First-principles data

Calculations on the (100) facet of filled skutterudite BaPt4Ge12 (terminated by BaGe4 over 4 Ge) with r2SCAN yield a work function of 3.65 eV.

With r²SCAN+rVV10, we obtain for the (01-12) facet of A7 Sb (terminated by Sb over Sb) a work function of 4.26 eV. Experimentally, Sb (R-3m) has a work function of 4.7 eV.

With r²SCAN with HSE06 band edges, we obtain for a Va_O center in cubic BaZrO3 (in the growth that favours it most) (remark: further charges may be stable) a formation energy with Fermi level in mid gap of -1.89 eV.

With r2SCAN, we obtain for Zn on Si's site next to interstitial Co in diamond cubic Si (space group Fd-3m) a transition level above valence band (+1/0) of -0.06 eV and a transition level above valence band (0/-1) of 0.23 eV.

Calculations on the (001) facet of Zr2Au (space group I4/mmm, #139) (terminated by a half-occupied layer of Au over Zr) with r2SCAN yield a surface energy of 1.50 J/m².

Calculations on a Ce_Mg center in MgGa2GeN4 (space group I-42m, #121) (in the growth that favours it most) with r²SCAN with HSE06 band edges (remark: further charges may be stable) yield a formation energy with Fermi level at valence band top (charge +2) of -1.21 eV and a formation energy with Fermi level at valence band top (charge +1) of 0.41 eV.

With r²SCAN with HSE06 band edges, we obtain for Zn on In's site in InPS4 (space group I-4) (in the growth that favours it most) a formation energy with Fermi level at valence band top (charge +3) of 1.59 eV, a formation energy with Fermi level at valence band top (charge +2) of 0.98 eV, a formation energy with Fermi level at valence band top (charge +1) of 0.81 eV, a formation energy with Fermi level at valence band top (charge 0) of 1.09 eV and a formation energy with Fermi level at valence band top (charge -1) of 1.84 eV.

With r2SCAN, we obtain for C on Si's site next to interstitial O in beta-Si3N4 (space group P63/m) (remark: some electrons of C_Si–O_i(-6) may be the host's own; C_Si–O_i(-6) may not be converged; C_Si–O_i can rearrange into a lower defect) a metastable transition level above valence band (-5/-6) of 5.05 eV.

With r2SCAN, we obtain for an isolated Al impurity in V5S4 (space group I4/m, #87) (remark: it replaces S) a heat of solution at saturation of 1.77 eV and a change of volume of -2.1 Å³ per solute atom.

Calculations on the Re_Mo-O_S complex in 2H-MoS2 with HSE06 (remark: the donor level of Re_Mo is probably too deep) yield a binding energy (positive if they attract) (Fermi level at the valence band's top) of -0.19 eV, a binding energy (positive if they attract) (Fermi level at mid-gap) of -0.19 eV, a binding energy (positive if they attract) (Fermi level at the conduction band's bottom) of -0.09 eV and a binding energy (positive if they attract) (between neutral defects) of -0.09 eV.

With r²SCAN with HSE06 band edges, we obtain for a H_i center in MgNH (space group P6/m, #175) (in equilibrium with the phases into which the crystal would decompose) a formation energy with Fermi level at valence band top (charge +1) of -1.57 eV and a formation energy with Fermi level at valence band top (charge -1) of 4.12 eV.

Calculations on a random alloy of CaV1.75Al0.25O4 (space group P21/c) with r²SCAN+U yield a volume of 10.4 Å³ per atom.